When a lone Re adatom on the H-terminated diamond(111) surface, one H per top-layer C atom is calculated with HSE06//r²SCAN+rVV10 (remark: the same calculation in r2SCAN+rVV10 missed its lab check on barriers; it may desorb before it hops; the adatom is metastable, as it's lower once it enters or rearranges the surface; it may sink or react before it hops; it has partly or wholly broken a bond of the surface; assumes that the spin changes freely along the path), the lowest hopping diffusion barrier is 1.177 eV. When an isolated Os adatom on Cu(100) is calculated with RPBE (remark: the same calculation in r2SCAN+rVV10 missed its lab check on barriers), the lowest hopping diffusion barrier is 1.002 eV and the Ea (exchange mechanism, adatom with surface atom) is 0.494 eV.